Computed values

* reaction of adsorbed NiCl with adsorbed H to give adsorbed Ni and adsorbed HCl on the Al-terminated (10-11) surface of Ni2Al3: RPBE//rev-vdW-DF2 (remark: this method puts whole depositions too far uphill) reaction energy with each species adsorbed separately 2.26 eV
* reaction (EtCp)* → cyclo[C(CHCH3)CHCHCHCH]* + H* on Al-terminated NiAl(100): optB88-vdW//rev-vdW-DF2 (remark: not checked against measurements) reaction energy with each species adsorbed separately -0.29 eV
* SiCl2CH3(a) → CH3(a) + SiCl2(a) at the Si-terminated Mo5Si3(110) surface: optB88-vdW//rev-vdW-DF2 (remark: not checked against measurements) reaction energy with each species adsorbed separately -0.09 eV
* I loss from SiICH3* to give SiCH3* and I* on the Si-terminated (210) facet of HfSi (axis convention b < c < a): optB88-vdW//rev-vdW-DF2 (remark: not checked against measurements) reaction energy with each species adsorbed separately 0.19 eV
* the reaction HCOOH* → CHOH* + O* on Ir(111) precovered with 1.9 (MeCp) per nm², 1.61 nm² cell: optB88-vdW//rev-vdW-DF2 (remark: not checked against measurements) reaction energy with each species adsorbed separately 0.17 eV
* bare GaAs(110), etch step F2(g) → F (on 1 As) + F (on 1 Ga) (F2 breaking its F-F bond), 1.35 nm² cell: HSE06-D3(BJ)//r2SCAN+rVV10 (remark: not checked against measurements) relative energy of the product (separated reactants = 0) -6.09 eV
* vitreous InGaZnO4, reaction Zn-O + HBr → Zn-Br + H-O of one molecule with one Zn-O bond, mean over 3 typical bonds: rev-vdW-DF2 on r2SCAN+rVV10 geometries (remark: the same calculation in r2SCAN+rVV10 missed its lab check on reaction energies; a learned potential made the glass; the search is unsure in glasses with a metal; at some sites the attacked bond doesn't fully break; at some sites it includes a lasting rearrangement of the glass) ΔE_rxn (vs. free molecule + empty glass, negative = favourable) 1.37 eV
* surface reaction H2O2(ads) → 2 OH(ads) on Mo(110) with 2.3 EtCp per nm² coadsorbed, 1.75 nm² cell: rev-vdW-DF2 (remark: not checked against measurements; an adsorbed state may be short-lived) reaction energy with each species adsorbed separately -5.28 eV
* Al(N(CH3)2)3* → Al(N(CH3)2)2* + N(CH3)2* on the Al/Ru-terminated RuAl(110) surface: optB88-vdW//rev-vdW-DF2 (remark: this method puts whole depositions too far uphill) reaction energy with each species adsorbed separately 0.34 eV
* surface reaction PtHF5_ads → PtF5_ads + H_ads on single-crystal Pt(111): optB88-vdW//rev-vdW-DF2 (remark: this method puts whole depositions too far uphill) reaction energy with each species adsorbed separately -0.11 eV
* reaction Ti(CH3)2Cp2* → Ti(CH3)2(Cp)* + (Cp)* on Si-terminated TiSi(210) (axes b < c < a): r2SCAN+rVV10//rev-vdW-DF2 (remark: this method puts whole depositions too far uphill) reaction energy with each species adsorbed separately -1.10 eV
* regular-density glassy SiO2 (structure created by bond switching), reaction Si-O + H2 → Si-H + H-O of one molecule with one Si-O bond, at one 1.62 Å bond picked for a low transition state, with the attacked Si bonded to 4 O, and the leaving O to 2 Si at an angle of 122° to the bond: rev-vdW-DF2 on r2SCAN+rVV10 geometries (remark: the same calculation in r2SCAN+rVV10 missed its lab check on reaction energies; the glass is a bond-switching model; the attacked bond doesn't fully break) ΔE_rxn (vs. free molecule + empty glass, negative = favourable) 0.93 eV